Calculated properties

| crystal | case | method | remark | ¹⁷O quadrupole coupling constant (C_Q) [MHz] |
|---|---|---|---|---|
| low-density a-InGaZnO<sub>4</sub> (ρ = 5.24 g/cm³) | O atom (bonded to 1 In, 1 Ga and 1 Zn; 3.97 Å from the defect) at interstitial H (charge -1; as a hydroxyl; nearest metals Ga at 2.3 Å, Zn at 2.6 Å, Ga at 2.7 Å, Ga at 3.0 Å and In at 3.6 Å) | HSE06 on r2SCAN geometries | such values missed their lab check; a learned potential made the glass; metals trap two of the electrons, and in HSE06 such forms are almost never as stable as charge +1 | 5.43 |